Calculated properties

crystal	symmetry	system	functional	remark	result
Ge3P2As	C2/m	-	PET-OMAD-S (machine-learned potential)	-	B_0 43 GPa
NiSiP	F-43m	-	r2SCAN-L	-	DOS within ~0.2 eV of E_F 0.536 states/eV per atom; average Fermi velocity 5.605 10⁵ m/s
stannite Cu2CdSiTe4	-	+0.5% biaxial strain in the (001) plane	PBEsol	-	average volume per atom 27 Å3/atom
LaCoCd5	P4/mmm	-	HSE06	doubtful: the cells may be in different spin or electronic states, so their differences needn't come from the stated change	DOS within ~0.2 eV of E_F 0.622 states/eV per atom; spin polarisation near the Fermi level -8.23 %; maximum local spin moment 2.033 μB
Li2ZnSiS4	I-4	-	PBEsol	-	static k value 7
La6Te4SO	C2/m	at 8 GPa	HSE06	-	average volume per atom 26 Å3/atom
Pt3Cd2Cu	P-3m1	-	r2SCAN	-	lowest zone-center optical phonon frequency (negative if imaginary) 38.00 1/cm
Ba4Y3LuO10	Cm	-3% biaxial strain in the (010) plane, other dimensions held	PBEsol	without LO-TO splitting	highest phonon wavenumber at q = 0 (without LO–TO splitting) 716 1/cm
Al3PSb2	P3m1	at 4.5 GPa	PBEsol	-	average volume per atom 24 Å3/atom
CsBiN	C2/m	+2% biaxial strain in the (010) plane	r2SCAN+SOC	-	DOS within ~0.2 eV of E_F 0.589 states/eV per atom; ΔE vs. the undeformed cell 1.597 meV per atom; direction-averaged in-plane stress σ_ip (positive for tension) 0.305 GPa
In2GaAl3Sb6	P31m	-	TASK	-	hole effective mass (harmonic mean over directions) 0.177 m_e
L10 FePt	P4/mmm	on the lattice of RuPt	PBEsol+DMFT	-	max. long-lived d moment (PM state) 2.730 μB; instantaneous d-shell moment (maximum over sites) 2.914 μB